a mean-field microkinetic model on r2SCAN+rVV10//rev-vdW-DF2 (worse than guessing on published processes) gives a two-step thermal ALD cycle Cu(hfac)(cod) → HCHO depositing Cu on Cu(111) (doses: 10 Pa for 2 s then 100 Pa for 10 s, with 5 s purges, cod: 1,5-cyclooctadiene, hfac: hexafluoroacetylacetonate) (remark: this model missed its lab check; the precursor already loosens a ligand as it lands; the model has no sink for the precursor's carbon, so any that stays limits growth; unlimited, CVD-like growth from an endless supply of gas) a net growth per cycle (GPC) of Cu at 100 °C of 2.2 atoms/nm².